Calculated properties

Formula	Case	Theory	Remark	Result
WOCl(ads) on W(110)	-	optB88-vdW//rev-vdW-DF2	the same calculation in rev-vdW-DF2 missed its lab check on binding energies	harmonic free energy of adsorption at 10 Pa (200 °C) -5.05 eV; harmonic free energy of adsorption at 10 Pa (300 °C) -4.75 eV; harmonic free energy of adsorption at 10 Pa (400 °C) -4.45 eV
reaction Al(iPr-amd)* → Al* + iPr-amd* on Al/Co-terminated CoAl(110)	iPr-amd: N,N'-diisopropylacetamidinate	r2SCAN+rVV10//rev-vdW-DF2	the same calculation in rev-vdW-DF2 missed its lab check; the program warned about an electronic state; DFT didn't follow the whole path; the slab's lower magnetic state isn't used	activation barrier from the adsorbed reactant 2.15 eV
α-cristobalite SiO2(101) with 4.9 single silanols per nm²	F atom (bonded to Al; accepting 2 H bonds from O) of intact adsorbed AlMe2F, coverage 0.61 per nm²	r2SCAN+rVV10	-	bond length F-Al 1.74 Å; shortest hydrogen-bond length from H to its acceptor (accepted from O) 1.68 Å; height above the adsorbate-free surface's top heavy atom 1.0 Å
an O dangling bond (backed by three Hf) near the interface of amorphous HfO2 on monolayer WS2	1.5 Å into the amorphous HfO2 from interface 2, Fermi level at the VBM of monolayer WS2, against H2 molecules	HISS	one site in one model; not checked against measurements	formation energy from the H-passivated site (charge 0) 2.83 eV; formation energy from the H-passivated site (charge -1) 2.78 eV
In-Ga-Zn oxide (amorphous, 4:1:1 metal atomic ratio)	In atom (bonded to 5 O at 2.09 to 2.24 Å), defect-free quenched configuration #4	HSE06 on r2SCAN geometries	such values missed their lab check, which had only other elements; a learned potential made the glass	quadrupole coupling C_Q of ¹¹⁵In 192 MHz
one-layer-thick CuInP2S6 sheet with a CuInP2S6-type crystal structure	biaxially strained by -4%, optimized starting from a polar structure, up-polarized	DFT (LDA)	not checked against measurements	calculated band gap 1.77 eV
dissociation of adsorbed BH2OC(CF3)(CHC(CF3)(O)) into adsorbed BHOC(CF3)(CHC(CF3)(O)) and an adsorbed H atom on the (111) surface of Ir	-	r2SCAN+rVV10//rev-vdW-DF2	the same calculation in rev-vdW-DF2 missed its lab check; the saddle has no imaginary mode on a rigid slab; the barrier may be too low, as DFT didn't follow the whole path; the barrier may be far too high, as the path may not begin at the reactant's lowest pose	energy of the transition state relative to the gas-phase reactant -2.40 eV
H-doped ZnO (P63mc, 2.78% of O sites substituted, 1.2×10²¹ cm⁻³)	ordered doping, neutral 3m-symmetry centers, lattice parameters constrained to undoped r2SCAN values, excluding spin-orbit coupling	DFT-r2SCAN	the same calculation in HSE06 missed its lab check; another form is close in energy, and other methods may prefer it	Fermi level above the valence band edge 2.429 eV; rise of the absorption edge 1.334 eV; optical effective mass of the electrons 0.542 m_e; unscreened plasma energy 1.73 eV
the reaction CH2OH* → HCHO* + H* on Si-terminated IrSi(011) (axes b < a < c)	-	harmonic transition-state theory on rev-vdW-DF2	this method missed its lab check on barriers	log10 of the forward rate constant in s⁻¹ (200 °C) 9.4; log10 of the forward rate constant in s⁻¹ (300 °C) 10.0; log10 of the forward rate constant in s⁻¹ (400 °C) 10.4; log10 of the backward rate constant in s⁻¹ (300 °C, per site at unit coverages) 3.2
tetragonal (P42/nmc) Hf0.5Zr0.5O2 with Zn on 3.12% of the cation sites and compensating vacancies on 1.56% of the O sites	clamped to the polar phase's (111) plane at 0% biaxial strain, in its own lowest orientation, one quasi-random Zr16Hf15ZnO63 cell	r2SCAN+rVV10	not checked against measurements	mean optical permittivity 4.88
gaseous Mo(allyl)2	name: bis(allyl)molybdenum	ωB97M-V//ωB97X-D3(BJ)	a ground state's spin is unsure	Mo 4d share of the orbital emptied by vertical ionization 64 %; C 2p share of the orbital emptied by vertical ionization 27 %; H 1s share of the orbital emptied by vertical ionization 5 %; root-mean-square radius of the orbital emptied by vertical ionization 1.8 Å
Ti(CH3NCH2)(ads) on TiN(100) with N/Ti termination	-	RPBE//rev-vdW-DF2	the same calculation in rev-vdW-DF2 missed its lab check	formation energy (against Ti(s), CH4(g), NH3(g) and H2(g)) 3.85 eV